Calculated properties

polar orthorhombic (Pca21) HfO2 with Ce on 12.5% of the cation sites, (001) film at +2% biaxial strain, one quasi-random Hf28Ce4O64 cell, single domain, axis 1 the long one and 3 along the polarization as counted from fluorite | r2SCAN (remark: not checked against measurements) | piezoelectric strain coefficient d33,f of a clamped thin film, normal to the film plane: -7.01 pm/V